Computed values

Q: What does HSE06+D3(BJ) give for Tl3Al3P3SbAs2 (P31m) (remark: doubtful: it includes the strain energy of another functional's geometry)?
A: The alloy formation enthalpy from the P3m1 parent compounds TlAlPAs and TlAlPSb is -2.825 meV per atom.

Task: estimate the PBEsol result for Tl4Al4P4SbAs3 (P3m1).
Answer: alloy formation enthalpy from the P3m1 parent compounds TlAlPAs and TlAlPSb 5.147 meV per atom